DFT results

DFT-r2SCAN run on Ta3Nb2Au [P4/mmm] finished: (ρλ)_c = 14.72 10⁻¹⁶ Ω m²
DFT-PBEsol run on Cu3Te2 [P4mm], on the lattice of Ag3Te2 (remark: doubtful: a control may not isolate what it is meant to, or may not be quite as described) finished: (ρλ)_c = 93.05 10⁻¹⁶ Ω m²
DFT-r2SCAN run on Al5Ba [P6/mmm] finished: (ρλ)_c = 33.33 10⁻¹⁶ Ω m²
DFT-PBEsol run on TiHfB4 [P6/mmm] finished: (ρλ)_c = 30.81 10⁻¹⁶ Ω m²
DFT-r2SCAN run on SnAgPd2 [P4/mmm] finished: (ρλ)_c = 10.94 10⁻¹⁶ Ω m²
DFT-PBEsol run on TaHf2C2 [R-3m], on the lattice of Hf2ZrC2 finished: (ρλ)_c = 14.99 10⁻¹⁶ Ω m²
DFT-r2SCAN run on SrLaPt2Ga2 [P-3m1] finished: (ρλ)_c = 19.76 10⁻¹⁶ Ω m²
DFT-PBEsol run on In4CuIr [P4/mmm] finished: (ρλ)_c = 10.91 10⁻¹⁶ Ω m²
DFT-r2SCAN run on tantalum diantimonide [P4/nmm], on the lattice of HfSb2 finished: (ρλ)_c = 33.68 10⁻¹⁶ Ω m²
DFT-r2SCAN run on RuPdSrGe2 [I-4m2], on the lattice of SrNiRuGe2 finished: (ρλ)_c = 16.77 10⁻¹⁶ Ω m²
DFT-PBEsol run on InCu2Sn3 [P-6m2], on the lattice of Ag3Cu2In finished: (ρλ)_c = 10.40 10⁻¹⁶ Ω m²
DFT-PBEsol run on TaCu2Al3 [P4mm] finished: (ρλ)_c = 12.49 10⁻¹⁶ Ω m²
DFT-r2SCAN run on InMg2Y3 [P4/mmm] finished: (ρλ)_c = 23.39 10⁻¹⁶ Ω m²
DFT-r2SCAN run on W4Pt [R-3m] finished: (ρλ)_c = 7.586 10⁻¹⁶ Ω m²
DFT-r2SCAN run on Ga2LaSi2 [P-3m1] finished: (ρλ)_c = 38.80 10⁻¹⁶ Ω m²
DFT-PBEsol run on CuZr2Sc2 [I4/mmm], on the lattice of Sc2Zr2Ag finished: (ρλ)_c = 14.64 10⁻¹⁶ Ω m²
DFT-r2SCAN run on In3MgBa [I-4m2] finished: (ρλ)_c = 40.52 10⁻¹⁶ Ω m²
DFT-r2SCAN run on Pd2In2AuSb [R-3m] finished: (ρλ)_c = 12.04 10⁻¹⁶ Ω m²
DFT-PBEsol run on Ta2P3 [P-6m2] (remark: doubtful) finished: (ρλ)_c = 26.51 10⁻¹⁶ Ω m²
DFT-r2SCAN run on Ga3Rh2Y [P6/mmm] (remark: doubtful) finished: (ρλ)_c = 8.749 10⁻¹⁶ Ω m²
DFT-r2SCAN run on Al3NiCu2 [P4/mmm] finished: (ρλ)_c = 12.95 10⁻¹⁶ Ω m²
DFT-r2SCAN run on CoHfGe2Si2 [R3m] finished: (ρλ)_c = 16.05 10⁻¹⁶ Ω m²
DFT-r2SCAN run on AuNiSn [P4/nmm] finished: (ρλ)_c = 9.561 10⁻¹⁶ Ω m²
DFT-PBEsol run on ZnAl2Ba3 [P4/mmm] finished: (ρλ)_c = 22.18 10⁻¹⁶ Ω m²